When tetragonal Co4Ge7Hf4 [I4/mmm, No. 139] (+1% biaxial strain in the (001) plane) is calculated with DFT-PBE, the total energy per atom referenced to zero strain is 3.336 meV/atom and the half-trace of the in-plane stress tensor (compression negative) is 3.479 GPa.
When PbSi4Ge5 [I-4m2] (+2% biaxial strain in the (001) plane, other dimensions held) is calculated with DFT-r2SCAN, the total energy per atom referenced to zero strain is 9.541 meV/atom and the half-trace of the in-plane stress tensor (compression negative) is 3.159 GPa.
When anatase O2Ti [I41/amd, No. 141] (+1% biaxial strain in the (110) plane, other dimensions held) is calculated with GFN1-xTB (tight binding), the total energy per atom referenced to zero strain is 1.822 meV/atom and the half-trace of the in-plane stress tensor (compression negative) is 2.797 GPa.
When W2S3Te [Imm2] (+1% uniaxial strain along [100], other dimensions held) is calculated with PET-OMat-S+D3(BJ) (machine-learned potential), the total energy per atom referenced to zero strain is 1.097 meV/atom and the uniaxial normal stress (compression negative) is 1.730 GPa.
When hexagonal CInScZr [P-6m2, No. 187] (-3% biaxial strain in the (10-10) plane) is calculated with PET-MAD-S 1.6 (machine-learned potential), the total energy per atom referenced to zero strain is 23.07 meV/atom and the half-trace of the in-plane stress tensor (compression negative) is -7.004 GPa.
When double perovskite AgCs2F6In [Fm-3m, No. 225] (+3% uniaxial strain along [001], other dimensions held) is calculated with DFT-PBEsol, the total energy per atom referenced to zero strain is 2.684 meV/atom and the uniaxial normal stress (compression negative) is 1.561 GPa.
We ran GFN1-xTB (tight binding) on monoclinic As5In8P3 [Pm, No. 6] (-2% biaxial strain in the (001) plane) and found that its total energy per atom referenced to zero strain is 6.409 meV/atom and its half-trace of the in-plane stress tensor (compression negative) is -1.883 GPa.
We ran PET-OMat-S (machine-learned potential) on trigonal Al3As2Sb [P3m1, No. 156] (+1.5% biaxial strain in the (10-10) plane, other dimensions held) and found that its total energy per atom referenced to zero strain is 5.135 meV/atom and its half-trace of the in-plane stress tensor (compression negative) is 2.058 GPa.
When Cs2ZnBr4 [Pnma] (+1% uniaxial strain along [010]) is calculated with PET-MAD-S 1.6 (machine-learned potential), the total energy per atom referenced to zero strain is 0.226 meV/atom and the uniaxial normal stress (compression negative) is 0.180 GPa.
When NiAs-type PtSb [P63/mmc, No. 194] (-2% biaxial strain in the (0001) plane) is calculated with DFT-PBE (remark: doubtful), the total energy per atom referenced to zero strain is 8.716 meV/atom.
We ran PBE+D3(BJ) on ReSSe [P-3m1] (-2% biaxial strain in the (0001) plane) (remark: doubtful) and found that its total energy per atom referenced to zero strain is 5.983 meV/atom.
We ran DFT-r2SCAN on tetragonal Ba2O6PbZr [I4/m, No. 87] (+1.6% biaxial strain in the (001) plane, other dimensions held) and found that its total energy per atom referenced to zero strain is 7.148 meV/atom and its half-trace of the in-plane stress tensor (compression negative) is 4.875 GPa.
We ran PET-OMat-S (machine-learned potential) on MnP-type CrP (-3% biaxial strain in the (100) plane) and found that its total energy per atom referenced to zero strain is 22.97 meV/atom and its half-trace of the in-plane stress tensor (compression negative) is -10.53 GPa.
When hexagonal Ga2SeTe [P-6m2, No. 187] (+1.2% biaxial strain in the (0001) plane) is calculated with DFT (LDA), the total energy per atom referenced to zero strain is 2.060 meV/atom and the half-trace of the in-plane stress tensor (compression negative) is 1.078 GPa.
When trigonal Mo2N3W [P-3m1, No. 164] (+1.6% biaxial strain in the (0001) plane) is calculated with PET-MAD-S 1.6 (machine-learned potential), the total energy per atom referenced to zero strain is 7.947 meV/atom and the half-trace of the in-plane stress tensor (compression negative) is 7.798 GPa.
We ran SevenNet-0 (machine-learned potential) on CaCu5-type Co5Y (-2.25% uniaxial strain along [0001]) and found that its total energy per atom referenced to zero strain is 3.799 meV/atom and its uniaxial normal stress (compression negative) is -3.880 GPa.
When SnPbGeSi3N8 [Pm] (+2% biaxial strain in the (001) plane) is calculated with DFT-PBE, the total energy per atom referenced to zero strain is 6.463 meV/atom and the half-trace of the in-plane stress tensor (compression negative) is 4.060 GPa.
We ran MACE-MPA-0 (machine-learned potential) on orthorhombic HfO3Sr [Cmcm, No. 63] (+0.5% uniaxial strain along [100]) and found that its total energy per atom referenced to zero strain is 0.274 meV/atom and its uniaxial normal stress (compression negative) is 1.256 GPa.
When W3Ta5 [P2/m] (+3% shear strain between [001] and [010]) is calculated with PET-MAD-S 1.6 (machine-learned potential), the total energy per atom referenced to zero strain is 2.278 meV/atom and the shear component of the stress tensor is 1.464 GPa.
We ran DFT-PBEsol on monoclinic GeO6Si2 [C2, No. 5] (+2.4% uniaxial strain along [001]) and found that its total energy per atom referenced to zero strain is 1.995 meV/atom and its uniaxial normal stress (compression negative) is 2.110 GPa.
We ran DFT-PBEsol on rhombohedral AlO3Y [R-3c, No. 167] (-2.4% uniaxial strain along [0001]) and found that its total energy per atom referenced to zero strain is 6.516 meV/atom and its uniaxial normal stress (compression negative) is -8.579 GPa.
When Ti3HfCN3 [Amm2] (+1.5% biaxial strain in the (100) plane) is calculated with GFN1-xTB (tight binding), the total energy per atom referenced to zero strain is 5.592 meV/atom and the half-trace of the in-plane stress tensor (compression negative) is 5.780 GPa.
We ran MACE-MPA-0 (machine-learned potential) on CdHgO2 [P4/mmm] (+2.4% biaxial strain in the (001) plane) and found that its total energy per atom referenced to zero strain is 4.094 meV/atom and its half-trace of the in-plane stress tensor (compression negative) is 1.878 GPa.
When Pb3ZrTi2O9 [Pmm2] (+1.5% biaxial strain in the (100) plane) is calculated with DFT (LDA), the total energy per atom referenced to zero strain is 3.260 meV/atom and the half-trace of the in-plane stress tensor (compression negative) is 2.893 GPa.
When orthorhombic Nb2P3Ta [Imm2, No. 44] (+0.75% shear strain between [010] and [100]) is calculated with DFT-PBEsol, the total energy per atom referenced to zero strain is 0.550 meV/atom and the shear component of the stress tensor is 1.520 GPa.
When trigonal CdS3Zn2 [P3m1, No. 156] (+1.6% biaxial strain in the (0001) plane) is calculated with PET-OMat-S (machine-learned potential), the total energy per atom referenced to zero strain is 4.092 meV/atom and the half-trace of the in-plane stress tensor (compression negative) is 1.802 GPa.
When orthorhombic GeO4Sn [Cmmm, No. 65] (+2% uniaxial strain along [001]) is calculated with PET-MAD-S 1.6 (machine-learned potential), the total energy per atom referenced to zero strain is 4.449 meV/atom and the uniaxial normal stress (compression negative) is 6.561 GPa.
We ran MACE-MPA-0 (machine-learned potential) on orthorhombic Mo2NbW2 [Fmm2, No. 42] (+1.5% biaxial strain in the (001) plane, other dimensions held) and found that its total energy per atom referenced to zero strain is 15.14 meV/atom and its half-trace of the in-plane stress tensor (compression negative) is 9.444 GPa.
When orthorhombic KLaO6Ti2 [Amm2, No. 38] (+1% biaxial strain in the (001) plane) is calculated with PW91, the total energy per atom referenced to zero strain is 2.570 meV/atom and the half-trace of the in-plane stress tensor (compression negative) is 3.322 GPa.
We ran DFT-PBEsol on HfZrO4 [Pmmn] (-1.5% biaxial strain in the (001) plane) and found that its total energy per atom referenced to zero strain is 9.782 meV/atom and its half-trace of the in-plane stress tensor (compression negative) is -9.331 GPa.
When karrooite (MgTi2O5) [Cmcm] (+3% biaxial strain in the (001) plane) is calculated with rigid-ion Morse (force field), the total energy per atom referenced to zero strain is 20.82 meV/atom and the half-trace of the in-plane stress tensor (compression negative) is 9.042 GPa.
When trigonal LiNaO4Ta2 [P-3m1, No. 164] (+1.6% biaxial strain in the (0001) plane, other dimensions held) is calculated with DFT-PBE, the total energy per atom referenced to zero strain is 8.213 meV/atom and the half-trace of the in-plane stress tensor (compression negative) is 7.834 GPa.